Computed values

formula & case & functional & remark & result \\
\hline
hydroxylated α-Al$_2$O$_3$(0001) (15.3 bridging OH/nm²) & Cl atom (bonded to Al; accepting an H bond from O; Cl-Al 2.19 Å; one of 3 alike) of intact adsorbed Al2Cl6, θ = 0.73 nm⁻² & HSE06 ΔSCF on r2SCAN+rVV10 geometries & its lab check passed, but had no case like this; partly dissociated, with a bond stretched by over 18% & core-level Cl 2p3/2 binding energy (from the vacuum level of the adsorbate-free surface, calibrated to one measured line) 202.10 eV \\
uncovered (111) face of gold & Cl atom (bonded to 3 Au of the surface) of the adsorbed product of the step MoO2Cl2 → MoO2Cl* + Cl*, θ = 0.86 nm⁻² & PBEsol ΔSCF on r2SCAN+rVV10 geometries & its lab check passed, but had no case like this; the real surface's full reconstruction is left out; the product may have lower forms & core-level Cl 2p3/2 binding energy (from the Fermi level, calibrated to one measured line) 197.60 eV \\